Relaxed structures from a DFT study of the aqueous cleavage of the Sn-O bond of Sn(OH)3-OSi(OH)3 (a cluster model of a silicate of Sn) by OH⁻; 3 further explicit waters, hydrolysis

They can include metastable forms and fragments. Learned potentials proposed many of the starting structures.

The products' complex (13 H, 11 O, 1 Si and 1 Sn atoms, charge -1, singlet), relaxed in B3LYP-D4 in a continuum of water:
26
pbc="F F F"
O -1.788 -4.302 0.325
Si -1.191 -2.798 0.062
O -1.882 -2.325 -1.341
O -1.623 -1.821 1.305
O 0.439 -2.875 -0.058
Sn 0.325 1.107 -0.849
O 0.858 1.259 2.881
O 1.747 1.523 -2.266
O -0.736 2.832 -1.152
O -0.8 0.657 0.849
O 1.499 -0.475 -0.229
O -0.941 0.024 -2.065
O 1.615 2.406 0.586
H -1.489 -4.784 1.11
H 2.564 2.332 0.393
H -1.334 -0.868 1.193
H 0.432 1.84 3.529
H 1.508 2.332 -2.743
H -0.314 3.568 -0.683
H -1.572 1.244 0.883
H 2.309 -0.509 -0.76
H 0.132 0.967 2.267
H -0.59 -0.014 -2.968
H -1.555 -1.433 -1.673
H 1.491 2.092 1.525
H 0.898 -1.981 -0.124
